DFT results

CrFeIr6 in P-6m2
functional: r2SCAN
volume: 13.7 Å^3/atom